DFT results

When an N atom (bonded to 2 C and Ta; one of 4 alike) of intact adsorbed Ta(NMe2)5 on Al2O3 (amorphous, 7.2 surface OH per nm²) (surface concentration Γ = 0.45 nm⁻²) is calculated with HSE06 ΔSCF on r2SCAN+rVV10 geometries (remark: not checked against measurements; one small patch, and a learned potential made the glass; the surface is metastable, as it has a lower form; partly dissociated, with a bond stretched by over 18%; at best metastable, as a reacted form is lower; a bond of the surface opens), the core-level N 1s binding-energy shift (relative to N bonded to 2 C and Ta in gaseous Ta(NMe2)5, a mean over 5 such atoms) is -0.51 eV.

We ran RPBE//rev-vdW-DF2 on CHCCHCHO(ads) on Pt(111) (remark: the same calculation in rev-vdW-DF2 missed its lab check) and found that its formation energy (against CH4(g), H2O(g) and H2(g)) is 6.74 eV.

We ran PBEsol on HSE06 geometries on Zr replacing Mg (Zr_{Mg}) in B1 magnesium oxide (charge +1, spin 1/2, about D4h symmetry, nucleus: Zr with 6 O at 2.10 to 2.18 Å, part of the defect and with the most spin) (remark: not checked against measurements) and found that its quadrupole coupling eQVzz/h of ⁹¹Zr is -15.9 MHz.

We ran PBE0-D3(BJ)//ωB97X-D3(BJ) on the vapor-phase protonolysis of Al(CH3CH(CH3)O)(CH3)2 with CH3OH, yielding Al(CH3O)(CH3)2 + CH3CH(CH3)OH and found that its reaction enthalpy at 298 K is 1.1 kJ/mol.